tetragonal SrTi2C2 (I4/mmm) | PBEsol+DMFT | largest long-lived d-shell local moment in the paramagnetic state: 0.102 μ_B | max. instantaneous d moment: 1.552 μ_B | quasiparticle mass renormalization: 1.137
hexagonal HfTiCN (P-6m2) | PBEsol+DMFT | largest long-lived d-shell local moment in the paramagnetic state: 0.141 μ_B | max. instantaneous d moment: 1.504 μ_B | quasiparticle mass renormalization: 1.115